Calculated properties

## Langmuir–Hinshelwood step Si2H6* + F* → SiH3SiH2* + HF* on the (0001) surface of Ru precovered with 11.8 F per nm², cell cross-section 1.02 nm^2
rev-vdW-DF2 results
remark: not checked against measurements; it may split as it lands; an adsorbed state may be short-lived
reaction energy at infinite separation of the adsorbed species: -1.14 eV

## Ti(0001) + 3.4 Br nm⁻² (terrace), etch step *TiBr2 + *Br → TiBr3(g) (the Ti is an adatom, and takes Br from the terrace), 1.19 nm^2 surface supercell
RPBE//r2SCAN+rVV10 results
remark: not checked against measurements; its electronic state is in doubt; r2SCAN+rVV10's magnetism here may be an artefact
surface reaction energy before product desorption: 0.05 eV

## Al(N(CH3)2)F2* → Al(N(CH3)2)F* + F* on the Al/Ru-terminated RuAl(110) surface
rev-vdW-DF2 results
remark: this method puts whole depositions too far uphill
reaction energy at infinite separation of the adsorbed species: 0.63 eV

## elementary step CH2NC* → CH2* + CN* over Al/Cu-terminated η2-CuAl(001) with lattice axes ordered b < c < a
r2SCAN+rVV10//rev-vdW-DF2 results
remark: not checked against measurements
reaction energy at infinite separation of the adsorbed species: -0.55 eV

## H loss from cyclo[CH2CH2CHCHCH2CHCHCH]* to the surface, giving cyclo[CCHCH2CH2CHCHCH2CH]* + H*, on Pt(111)
rev-vdW-DF2 results
remark: not checked against measurements
reaction energy at infinite separation of the adsorbed species: 0.06 eV

## clean Ta(110), reaction Ti(NMe2)3* → Ti(NMe2)2* + NMe2* (further dissociation; following Ti(NMe2)4 → Ti(NMe2)3* + NMe2*; the grafted Ti is bonded to three Ta of the surface), periodic surface cell, 1.23 nm²
rev-vdW-DF2//r2SCAN+rVV10 results
remark: not checked against measurements; a structure isn't fully relaxed; its electronic state is in doubt; the starting surface has a lower form
ΔE_rxn: 0.65 eV

## hydroxylated monoclinic HfO2(-111) surface bearing 2.3 terminal OH, 2.3 bridging OH and 2.3 H2O per nm², reaction O-H* + TiCl4 → O-TiCl3* + HCl (first ligand exchange), slab area 1.31 nm² per cell
RPBE//r2SCAN+rVV10 results
remark: not checked against measurements; other bonds change too
ΔE from infinitely separated reactants to infinitely separated products: 0.13 eV
energy change on going from infinitely separated reactants to surface-bound products, before any desorb: 0.26 eV
desorption energy of the gas-phase product: -0.13 eV

## Br elimination from adsorbed SiBrI3 to adsorbed SiI3 on Si-terminated ZrSi2(021) (lattice axes c < a < b)
optB88-vdW//rev-vdW-DF2 results
remark: not checked against measurements; an adsorbed state has a lower form, perhaps behind a barrier
reaction energy at infinite separation of the adsorbed species: -1.62 eV

## HCO(ads) → CH(ads) + O(ads) on Al-terminated NiAl(100)
r2SCAN+rVV10//rev-vdW-DF2 results
remark: not checked against measurements
reaction energy at infinite separation of the adsorbed species: -1.06 eV

## otherwise H-terminated Si(001)-(2×1) with rebonded SB steps, reaction BCl3(g) → BCl2* + Cl* (dissociative adsorption) at the two atoms of the upper terrace's last dimer (bare Si and bare Si), periodic surface cell, 4.73 nm²
HSE06-D3(BJ)//r2SCAN+rVV10 with a ωB97M-V cluster correction results
remark: not checked against measurements; a bare dimer is flat rather than buckled in some state
reaction energy ΔE, separated reactants → product: -2.48 eV

## formation of Ir(acac)* and O* from IrO(acac)* on the Ir(100) facet, acac: acetylacetonate
optB88-vdW//rev-vdW-DF2 results
remark: this method puts whole depositions too far uphill
reaction energy at infinite separation of the adsorbed species: -0.25 eV

## surface reaction HCOOH* → COOH* + H* over Mo(110) in the presence of 2.3 adsorbed acac groups per nm², 1.75 nm² cell, acac: acetylacetonate
rev-vdW-DF2 results
remark: not checked against measurements; the layer has a lower arrangement that the search missed
reaction energy at infinite separation of the adsorbed species: -0.51 eV

## reaction cyclo[C(CCHO)CCHCHCH]* → cyclo[C(CCH)CCHCHCH]* + O* on Rh(211) precovered with 15.0 O per nm², cell cross-section 1.07 nm^2
optB88-vdW//rev-vdW-DF2 results
remark: not checked against measurements; the surface itself rearranges; the layer rearranges into a higher form than its reference, and a lower one may exist; the search may have missed a lower arrangement of the layer
reaction energy at infinite separation of the adsorbed species: 1.67 eV

## reaction Hf(CH3O)(MeCp)2(NH3)* → Hf(CH3OH)(MeCp)2(NH2)* on Hf/N-terminated HfN(100)
RPBE//rev-vdW-DF2 results
remark: this method puts whole depositions too far uphill
reaction energy at infinite separation of the adsorbed species: 0.43 eV

## the reaction SiH2N(C(CH3)(NCH3))(CH3)* → SiHN(C(CH3)(NCH3))(CH3)* + H* on Co/Si-terminated CoSi2(110)
optB88-vdW//rev-vdW-DF2 results
remark: not checked against measurements
reaction energy at infinite separation of the adsorbed species: 0.07 eV

## a-SrTiO3, reaction Ti-O + HF → Ti-F + H-O of one molecule with one Ti-O bond, at one 1.8 Å bond picked as typical, with the attacked Ti bonded to 4 O, and the leaving O to 1 Ti and 4 Sr at angles of 83°, 86°, 106° and 120° to the bond
r2SCAN on r2SCAN+rVV10 geometries results
remark: the same calculation in r2SCAN+rVV10 missed its lab check on reaction energies; a learned potential made the glass; other bonds change too; the search is unsure in glasses with a metal; the molecule falls apart with no barrier; the attacked bond doesn't fully break
ΔE_rxn (vs. free molecule + empty glass, negative = favourable): -0.62 eV

## otherwise H-covered Ge(001) with a (2×1) reconstruction, reaction CH3* + H* → CH4(g) (recombinative desorption) at the two atoms of one dimer (Ge-CH3 and Sn-H), periodic surface cell, 2.56 nm²
rev-vdW-DF2//r2SCAN+rVV10 results
remark: not checked against measurements; the surface rearranged as it relaxed
ΔE_rxn (separated products): 0.30 eV
ΔE_rxn (adsorbed products, before desorption): 0.14 eV
desorption energy of the gaseous product: 0.16 eV

## the reaction CoO(tmeda)* → CoO* + tmeda* on Co(0001), tmeda: tetramethylethylenediamine
RPBE//rev-vdW-DF2 results
remark: this method puts whole depositions too far uphill
reaction energy at infinite separation of the adsorbed species: 1.56 eV

## non-crystalline ZrO<sub>2</sub>, reaction Zr-O + CH3OH → Zr-OCH3 + H-O of one molecule with one Zr-O bond, one representative bond of length 2.38 Å between the attacked Zr (bound to 6 O) and the departing O (bound to 4 Zr, at 86°, 92° and 92° to the bond)
r2SCAN on r2SCAN+rVV10 geometries results
remark: the same calculation in r2SCAN+rVV10 missed its lab check on reaction energies; a learned potential made the glass; other bonds change too; the search is unsure in glasses with a metal; the molecule splits at another bond first
ΔE_rxn (vs. free molecule + empty glass, negative = favourable): 2.71 eV

## the reaction cyclo[CH(SiH)CHCHCHCH]* → (Cp)* + SiH* on Si-terminated Mo5Si3(110)
RPBE//rev-vdW-DF2 results
remark: not checked against measurements
reaction energy at infinite separation of the adsorbed species: 0.41 eV

## the reaction Al(CH3)F2* → Al(CH3)F* + F* on Al-terminated Ni2Al3(10-11)
rev-vdW-DF2 results
remark: this method puts whole depositions too far uphill
reaction energy at infinite separation of the adsorbed species: 0.42 eV

## the reaction Si2H6* → 2 SiH3* on Si-terminated tetragonal WSi2(112) precovered with 16.9 F per nm², 1.24 nm² cell
r2SCAN+rVV10//rev-vdW-DF2 results
remark: not checked against measurements; the surface itself rearranges; the layer rearranges into a lower form than its reference; the layer rearranges into a higher form than its reference, and a lower one may exist; the layer has a lower arrangement that the search missed; may include a further rebuilding of the surface
reaction energy at infinite separation of the adsorbed species: 0.73 eV

## splitting of surface-bound SiF2N(CH3)2 into surface-bound SiFN(CH3)2 and one fluorine adatom on the molybdenum/silicon-terminated (110) face of tetragonal MoSi2
optB88-vdW//rev-vdW-DF2 results
remark: not checked against measurements
reaction energy at infinite separation of the adsorbed species: 0.66 eV

## 2×1-reconstructed Si(001) with all other surface sites terminated by H, reaction Ga(CH3)2* + H* → GaCH3* + CH4(g) (elimination from an adsorbed fragment; the group's CH3 leaves with the other site's H) at the two atoms of one dimer (Ge-Ga(CH3)2 and Ge-H), slab area 2.36 nm² per cell
HSE06-D3(BJ)//r2SCAN+rVV10 with a ωB97M-V cluster correction results
remark: not checked against measurements
reaction energy to the separated products: 0.86 eV
reaction energy with the products still adsorbed: 0.67 eV
desorption energy of the gas-phase product: 0.19 eV